Simulation summary

DD-PBE0 on HSE06 geometries predicts that Ag at the Mg position (AgMg) in rock-salt MgO (charge 0, spin 1/2, about D4h symmetry, nucleus: Mg with 6 O at 2.08 to 2.10 Å, 4.22 Å from the atom with the most spin, mean of 2 alike) has a ²⁵Mg quadrupolar coupling constant C$_{Q}$ of 0.70 MHz and a Voronoi atomic spin population ρ of 0.007 electrons.